Calculated properties

Formula & System & Theory & Mo-Cl bond length (bond that breaks during the reaction) [Å] & Mayer bond order for the molybdenum–chlorine bond that undergoes cleavage in the reaction & H-P bond length (bond that breaks during the reaction) [Å] & Mayer bond order for the hydrogen–phosphorus bond that undergoes cleavage in the reaction & Mo–P distance (bond formed in the reaction) [Å] & Mayer bond order of the Mo–P bond formed in the reaction \\
\hline
gas-phase adduct of MoCl$_4$ with PH$_3$ preceding protonolysis to Mo(PH$_2$)Cl$_3$ and HCl & spin multiplicity 3 & ωB97X-D3(BJ) & 2.26 & 1.04 & 1.41 & 0.95 & 2.53 & 0.62 \\